Relaxed structures from a DFT study of interstitial H near the interface of HfO2/SiO2 on Si(001)

They can include metastable forms and reference structures, such as a clean host or a free molecule. Learned potentials proposed many of the starting structures, and made any amorphous part.

A periodic cell (H9Hf66O260Si244, charge -1), relaxed in HSE06:
579
Lattice="10.8885 10.8885 0 -10.8885 10.8885 0 1.0762 -0.3654 37.9438" pbc="T T T"
O -2.563 8.11 0.228
O -8.029 13.615 0.184
O 2.861 13.615 0.173
O -2.564 19.001 0.229
Si -1.424 9.266 0.263
Si -6.851 14.738 0.297
Si 4.038 14.739 0.291
Si -1.417 20.15 0.269
Si 1.6 1.729 0.44
Si 2.009 7.055 0.375
Si -6.778 9.389 0.431
Si 4.113 9.391 0.433
Si 1.602 12.615 0.425
Si 2.012 17.937 0.368
Si -3.684 6.972 0.504
Si -3.682 17.859 0.5
Si -1.705 3.571 0.629
Si -3.38 12.68 0.573
Si 7.512 12.681 0.584
Si -1.708 14.459 0.62
Si 0.247 8.149 1.545
Si 0.252 19.03 1.547
Si -8.054 10.94 1.63
Si 2.835 10.943 1.626
Si 3.029 5.462 1.72
Si -2.404 10.903 1.715
Si 8.49 10.902 1.719
Si -5.21 13.666 1.663
Si 5.678 13.669 1.665
Si 3.031 16.349 1.718
Si -2.575 5.384 1.807
Si -5.251 8.193 1.753
Si 5.64 8.192 1.751
Si -2.575 16.271 1.803
Si 0.105 2.762 1.871
Si 0.105 13.648 1.857
Si -1.097 6.795 2.994
Si -9.357 9.529 2.999
Si 1.531 9.533 2.997
Si -3.851 9.572 3.048
Si 7.039 9.57 3.047
Si -6.612 12.266 2.982
Si 4.276 12.267 2.98
Si -1.097 17.679 2.994
Si 1.565 4.161 3.072
Si -6.545 6.8 3.126
Si 4.344 6.801 3.126
Si 1.563 15.046 3.065
Si -1.103 1.289 3.198
Si -3.961 4.107 3.161
Si -1.103 12.179 3.19
Si -3.96 14.994 3.159
Si -2.539 2.706 4.436
Si 0.215 5.49 4.439
Si -7.975 8.188 4.384
Si -2.48 8.164 4.367
Si 2.914 8.191 4.382
Si -5.255 10.915 4.384
Si 5.634 10.914 4.381
Si -7.956 13.628 4.376
Si -2.537 13.595 4.433
Si 2.93 13.628 4.374
Si 0.216 16.374 4.436
Si -2.479 19.05 4.366
Si -5.245 5.467 4.534
Si -10.628 10.831 4.494
Si 0.259 10.835 4.491
Si -5.244 16.354 4.532
Si -1.154 4.091 5.767
Si 4.255 4.081 5.798
Si -3.829 6.835 5.797
Si 1.571 6.846 5.775
Si -6.601 9.542 5.755
Si -1.149 9.497 5.789
Si 4.287 9.543 5.754
Si -9.28 12.258 5.781
Si -3.904 12.252 5.775
Si 1.608 12.259 5.78
Si 6.982 12.25 5.776
Si -1.154 14.978 5.766
Si 4.252 14.969 5.797
Si -3.829 17.722 5.797
Si 1.569 17.731 5.774
Si -1.15 20.382 5.79
Si 0.215 2.726 7.122
Si 2.912 5.473 7.127
Si -5.225 8.19 7.129
Si 5.663 8.189 7.128
Si -2.522 10.886 7.105
Si 8.364 10.883 7.105
Si -5.249 13.617 7.133
Si 0.215 13.615 7.123
Si 5.636 13.616 7.131
Si 2.91 16.359 7.128
Si -2.495 5.448 7.155
Si 0.209 8.159 7.157
Si -7.935 10.905 7.152
Si 2.953 10.906 7.151
Si -2.494 16.335 7.155
Si 0.208 19.043 7.158
Si -1.172 1.36 8.463
Si -3.89 4.081 8.485
Si 1.562 4.115 8.476
Si -6.593 6.808 8.479
Si -1.143 6.807 8.524
Si 4.297 6.809 8.481
Si -9.316 9.527 8.487
Si -3.858 9.546 8.489
Si 1.573 9.53 8.489
Si 7.028 9.544 8.491
Si -6.572 12.266 8.513
Si -1.171 12.25 8.466
Si 4.314 12.266 8.514
Si -3.887 14.97 8.488
Si 1.561 15.002 8.48
Si -1.144 17.692 8.527
Si 2.955 2.785 9.822
Si -5.241 5.444 9.849
Si -7.936 8.179 9.846
Si 2.954 8.182 9.847
Si 0.169 10.868 9.818
Si 11.057 10.866 9.814
Si -2.539 13.596 9.844
Si 8.346 13.594 9.839
Si 2.952 13.671 9.825
Si 0.212 5.442 9.87
Si 5.65 5.446 9.851
Si -2.52 8.177 9.865
Si 8.366 8.174 9.866
Si -5.191 10.911 9.856
Si 5.694 10.91 9.857
Si 0.21 16.327 9.875
Si 1.563 1.379 11.051
Si 1.561 12.267 11.061
Si -1.205 4.085 11.173
Si -3.9 6.816 11.202
Si 1.586 6.821 11.201
Si 6.989 6.815 11.209
Si -6.529 9.531 11.181
Si 4.357 9.533 11.187
Si 9.705 9.536 11.249
Si -1.203 14.973 11.186
Si 1.586 17.707 11.204
Si 4.316 4.105 11.257
Si -1.183 9.537 11.251
Si -3.861 12.246 11.274
Si 7.026 12.244 11.272
Si 4.315 14.991 11.256
Si 0.169 2.652 12.404
Si -7.916 10.976 12.375
Si 2.969 10.973 12.387
Si 0.172 13.54 12.419
Si -2.549 5.463 12.552
Si 2.965 5.518 12.588
Si -5.204 8.177 12.617
Si 0.22 8.171 12.561
Si 5.683 8.18 12.622
Si -5.212 13.617 12.643
Si 5.675 13.616 12.641
Si -2.549 16.352 12.564
Si 2.964 16.401 12.59
Si 0.218 19.059 12.561
Si -2.559 10.847 12.683
Si 8.329 10.846 12.681
Si 1.522 4.043 13.673
Si -9.215 9.606 13.709
Si 1.669 9.602 13.724
Si 1.528 14.931 13.691
Si -1.161 6.816 13.91
Si -6.612 12.202 13.909
Si -1.104 12.208 13.911
Si 4.277 12.203 13.914
Si 9.786 12.211 13.899
Si -1.156 17.707 13.921
Si -6.631 6.914 14.029
Si 4.252 6.921 14.034
Si -3.877 15.009 14.01
Si 7.014 15.011 13.998
Si -3.886 9.476 14.135
Si 7.007 9.477 14.141
Si 2.613 2.524 15.033
Si 0.042 5.177 15.04
Si 0.564 0.184 15.125
Si 0.56 11.069 15.143
Si 2.617 13.408 15.051
Si 0.043 16.065 15.053
Si -2.166 2.964 15.16
Si -7.61 8.769 15.182
Si 3.28 8.778 15.2
Si -5.796 10.399 15.21
Si 5.098 10.403 15.214
Si -2.168 13.85 15.174
Si -5.03 5.758 15.298
Si 5.853 5.765 15.299
Si -2.648 7.843 15.45
Si 8.244 7.845 15.464
O 1.56 1.396 15.571
O -1.051 4.08 15.633
O 1.56 12.28 15.575
O -1.053 14.969 15.642
O -3.826 6.762 15.745
O 7.063 6.763 15.742
H 0.831 5.8 16.125
H 0.827 16.684 16.143
O 3.03 3.367 16.355
O 3.032 14.221 16.391
O 0.32 10.247 16.539
O -2.721 13.08 16.5
O 8.161 13.082 16.483
O 0.31 21.121 16.51
H -5.52 10.823 16.611
H 5.375 10.829 16.614
O 2.482 19.521 16.638
O 5.126 5.404 16.706
O 2.499 8.661 16.666
O 5.136 16.262 16.701
O -1.976 8.103 16.93
O -1.988 18.98 16.955
Si 1.292 9.367 17.517
Si 1.284 20.242 17.485
Si 2.572 3.409 17.907
Si 2.575 14.277 17.942
O -4.426 14.425 17.88
O 6.456 14.393 17.902
O 1.058 4.012 18.043
O -0.859 5.929 17.965
Si -3.033 13.606 18.001
Si 7.86 13.594 17.991
O -0.853 16.815 17.991
Si 5.312 4.643 18.111
O 1.059 14.883 18.067
Si 5.315 15.516 18.115
Si -1.098 7.516 18.178
O 0.344 8.248 18.19
Si -1.097 18.402 18.198
O 0.34 19.141 18.189
O -1.673 3.489 18.447
O -8.247 12.8 18.474
O 2.655 12.793 18.547
O -1.674 14.379 18.466
O 3.816 4.212 18.596
Si -0.4 4.51 18.622
O -8.916 10.27 18.618
O 3.819 15.098 18.609
Si -0.396 15.392 18.645
O 1.966 10.269 18.672
O 7.506 12.361 18.943
O -3.427 12.398 18.968
O -4.938 5.555 19.275
O 5.941 5.563 19.282
Si -8.83 11.662 19.439
Si 2.062 11.655 19.512
O -1.861 7.762 19.608
O -1.84 18.66 19.64
O 0.558 1.265 19.833
O 0.561 12.159 19.883
O -4.222 10.078 19.96
O 6.682 10.066 19.969
O -0.188 4.733 20.19
Si 7.555 11.42 20.245
O -0.185 15.621 20.213
Si -3.356 11.43 20.252
O -1.759 11.143 20.425
O 9.147 11.125 20.453
Si -4.506 5.179 20.796
O -7.932 11.503 20.759
O 2.937 11.482 20.848
Si -4.506 16.076 20.8
Si -0.471 1.024 21.033
O -3.074 4.501 21.057
Si -0.504 11.918 21.05
O -3.069 15.417 21.068
Si -1.686 7.985 21.213
Si -1.69 18.88 21.247
Hf -4.891 8.792 21.288
Hf 5.996 8.801 21.303
O -5.61 15.049 21.425
O 5.264 15.055 21.42
O -4.494 6.649 21.489
O 6.376 6.656 21.501
O -0.518 8.932 21.606
O -3.805 12.088 21.644
O 7.084 12.097 21.621
O 3.214 16.64 21.644
O 3.264 5.778 21.67
O -6.742 8.208 21.738
O -0.553 19.847 21.682
Hf -1.19 4.458 21.81
Hf -1.186 15.346 21.833
O -0.837 2.405 21.871
O 4.151 8.24 21.855
O -0.865 13.3 21.889
O -1.579 6.56 22.035
O -3.026 8.552 22.026
O 7.844 8.554 22.048
O 2.834 3.178 22.112
O -1.581 17.457 22.068
O 1.574 18.637 22.127
Si 3.888 4.379 22.182
O 1.563 7.706 22.16
O 2.849 14.034 22.155
Si 3.872 15.264 22.178
O 0.241 0.295 22.294
O 0.148 11.167 22.327
Si 3.031 18.09 22.322
Si 3.027 7.204 22.375
O -5.463 10.233 22.573
O 5.415 10.269 22.574
Hf -7.762 11.955 22.663
Hf 3.143 11.932 22.766
O 0.379 4.805 23.117
Hf 0.706 9.245 23.13
O 0.383 15.694 23.138
Hf 0.738 20.144 23.14
Hf -3.308 6.643 23.322
O -8.238 10.011 23.272
O 2.606 9.968 23.275
Hf -3.319 17.522 23.337
Hf -4.324 11.722 23.532
Hf 6.587 11.746 23.514
O -6.051 12.774 23.503
O 4.895 12.829 23.559
O 1.626 1.831 23.711
O 1.589 12.709 23.71
O 3.851 4.585 23.838
O -4.418 5.011 23.809
O 3.837 15.494 23.831
O -4.428 15.897 23.844
Hf -0.423 1.56 23.929
O -2.032 4.866 23.925
O -2.042 15.75 23.94
O 3.367 7.224 24.042
O -5.005 7.613 24.026
O 5.881 7.616 24.042
Hf -0.453 12.434 23.953
O -2.483 12.864 24.019
O 8.426 12.874 23.99
O 3.373 18.108 23.982
Hf 1.84 3.85 24.149
Hf 4.452 9.212 24.143
Hf -6.44 9.218 24.159
Hf 1.843 14.721 24.17
Hf -0.449 6.043 24.698
O -2.125 7.436 24.749
O 0.582 7.852 24.663
O -0.208 10.622 24.728
O 10.691 10.638 24.721
Hf -0.467 16.924 24.717
O 0.579 18.73 24.661
O -2.156 18.328 24.78
O -4.606 10.119 24.883
O 6.251 10.16 24.882
Hf 5.035 5.929 25.005
Hf -3.412 14.483 25.025
Hf 7.507 14.507 25.01
Hf 5.04 16.81 24.971
O 3.736 11.216 25.066
O 0.12 3.062 25.237
O -7.046 11.157 25.189
O 0.119 13.953 25.253
O 1.401 5.509 25.399
O 1.367 16.365 25.438
O -4.38 12.588 25.482
O 6.586 12.573 25.51
Hf -6.404 13.12 25.691
Hf 4.542 13.093 25.699
O 2.67 3.068 25.872
O 2.716 13.903 25.881
O 5.587 14.896 25.913
Hf 2.155 7.327 26.021
O -7.242 8.71 25.975
O 3.717 8.783 26.032
O -5.323 14.919 25.973
Hf 2.139 18.195 26.027
O -4.156 6.254 26.299
O 6.696 6.309 26.335
O 3.751 6.043 26.522
O -2.248 9.777 26.464
O 8.684 9.772 26.504
O 3.747 16.898 26.49
O -1.031 5.976 26.584
O -1.087 16.893 26.601
Hf 6.92 10.66 26.721
Hf -2.517 7.575 26.769
Hf 8.334 7.592 26.788
Hf -0.365 10.428 26.78
Hf -4.11 10.544 26.78
Hf 10.621 10.461 26.791
O 1.53 0.777 26.904
O -2.898 3.749 26.906
O 1.3 9.141 26.878
Hf 3.033 10.491 26.916
O 1.472 11.677 26.866
O -2.917 14.659 26.908
O 1.321 20.011 26.922
Hf -7.74 10.434 26.989
O -0.951 12.347 27.034
O -0.922 1.47 27.05
Hf 0.975 2.702 27.154
Hf 0.932 13.606 27.163
H -5.872 9.894 27.433
O 4.675 11.843 27.356
O -6.403 12.191 27.458
O 6.555 8.876 27.568
O -4.044 8.683 27.665
Hf -4.348 4.955 27.891
Hf -4.378 15.857 27.912
O -0.863 7.93 28
O -0.895 18.804 28.044
O 1.917 6.899 28.062
O -3.685 12.031 28.122
O 1.944 17.777 28.077
O -0.481 3.908 28.21
O 7.269 12.039 28.168
O -0.523 14.79 28.203
O 2.249 3.8 28.333
O 2.239 14.683 28.32
Hf -2.053 13.365 28.351
Hf 8.892 13.397 28.379
Hf 3.409 5.486 28.523
O -2.796 6.126 28.54
O 4.922 14.618 28.473
Hf 3.407 16.359 28.489
O 4.898 3.857 28.59
O -2.845 17.074 28.555
Hf -0.868 5.856 28.725
O -5.667 6.46 28.813
O 5.219 6.498 28.841
Hf -0.915 16.74 28.754
O 2.797 9.728 28.881
O -0.266 10.332 28.866
O 10.633 10.33 28.869
Hf 0.854 8.527 28.976
O -8.111 9.721 28.972
Hf 0.843 19.401 29
Hf -5.341 12.82 29.175
Hf 5.599 12.79 29.185
Hf -5.146 8.42 29.335
O 0.921 1.878 29.397
Hf 5.782 8.404 29.392
O 0.923 12.764 29.367
O 7.3 14.35 29.407
O -3.602 14.352 29.395
O 5.406 10.536 29.663
O -5.463 10.59 29.713
O 3.734 12.427 29.907
O -7.162 12.456 30.003
O 0.182 6.962 30.125
O 0.189 17.81 30.131
Hf 2.338 3.007 30.219
O -1.644 12.75 30.244
Hf 2.354 13.875 30.204
O 9.255 12.755 30.271
O 2.848 5.157 30.393
O -3.595 8.201 30.401
O 7.387 8.248 30.386
O 2.909 16.002 30.376
Hf 3.606 10.402 30.535
Hf -7.251 10.423 30.587
Hf -0.008 11.385 30.571
Hf 10.889 11.374 30.593
O -1.34 4.637 30.78
O -1.35 15.531 30.776
O -6.439 8.537 30.937
O 4.436 8.533 30.92
O 0.913 9.381 30.885
O 0.848 20.246 30.908
O 5.853 13.397 31.247
O -5.038 13.425 31.266
Hf -2.983 14.135 31.383
Hf 7.924 14.139 31.39
O 1.917 0.835 31.648
O 1.943 11.756 31.612
O 1.064 3.705 31.705
O 1.067 14.591 31.666
Si -3.205 8.419 31.943
Si -0.308 4.509 32.002
Si 7.717 8.428 31.952
Si -0.304 15.386 31.987
O 3.505 3.434 32.081
O -3.808 4.932 32.102
Hf 0.255 7.886 32.127
O 3.51 14.288 32.073
O -3.805 15.827 32.103
O -1.733 7.875 32.176
O -1.72 18.742 32.218
Hf 0.266 18.748 32.151
O 2.397 7.245 32.272
O -3.434 9.967 32.328
O 7.472 9.971 32.342
O -1.012 10.991 32.274
O 9.882 11.014 32.302
O 2.407 18.114 32.258
Hf 2.506 5.217 32.468
Si -6.073 13.513 32.518
Si 4.83 13.498 32.513
Hf 2.522 16.091 32.455
O 0.342 5.839 32.63
O -3.062 12.613 32.636
O 0.355 16.701 32.636
O 3.204 9.861 32.715
O 7.816 12.621 32.652
O -4.377 7.601 32.809
O 6.516 7.608 32.769
O -7.671 9.854 32.75
Si -2.479 11.147 32.922
Si 8.413 11.161 32.94
O -6.666 12.039 32.898
O 4.248 12.022 32.889
O 4.738 5.978 32.961
Hf -6.814 7.967 32.953
Hf 4.058 7.978 32.962
Si -8.165 11.37 33.029
Si 2.736 11.382 33
O 4.737 16.846 32.955
O -1.1 3.609 33.127
Si -4.505 5.946 33.111
Si 6.386 5.959 33.103
O -1.089 14.479 33.11
O 0.278 8.72 33.936
O -5.471 14.207 33.869
O 5.428 14.199 33.86
O 0.301 19.602 33.947
O 1.918 11.689 34.322
O 1.912 0.787 34.355
O 2.436 5.236 34.434
O 2.447 16.108 34.422
O -3.698 5.828 34.529
O -2.625 10.969 34.55
O -3.698 16.746 34.523
O 8.265 10.974 34.565
Si -0.895 3.448 34.775
O 3.424 7.65 34.832
Si -0.894 14.331 34.76
O 3.431 18.521 34.825
O 0.626 2.893 35.136
O 0.628 13.78 35.127
O -1.256 4.912 35.344
O -1.633 7.459 35.268
O -2.082 13.395 35.288
O 8.805 13.401 35.302
O -1.261 15.797 35.32
O -1.619 18.348 35.275
O 3.486 2.53 35.374
Si 2.45 6.489 35.444
Si -0.142 8.144 35.367
O 3.49 13.419 35.361
Si -5.779 13.681 35.389
Si 5.112 13.683 35.384
Si 2.46 17.36 35.436
Si -0.124 19.023 35.376
Si 1.955 1.956 35.481
Si -2.41 6.059 35.497
O -4.682 12.467 35.532
O 6.206 12.468 35.539
Si 1.959 12.844 35.463
Si -2.405 16.951 35.489
Si -3.071 12.137 35.565
Si 7.816 12.141 35.578
O 0.954 17.88 35.748
O 0.945 7.014 35.751
O -0.102 9.224 36.616
O -5.454 14.678 36.643
O 5.434 14.683 36.637
O -0.081 20.102 36.624
O 1.869 1.257 36.942
O 2.872 5.916 36.911
O 1.878 12.137 36.922
O 2.883 16.791 36.906
O -3.041 6.009 36.995
O -3.032 16.894 36.989
O -2.743 11.676 37.072
O 8.144 11.678 37.084
H -0.14 3.635 37.25
H -5.055 9.598 37.167
H 5.836 9.598 37.167
H -0.148 14.526 37.24
O -6.788 7.896 37.909
O 4.102 7.898 37.913
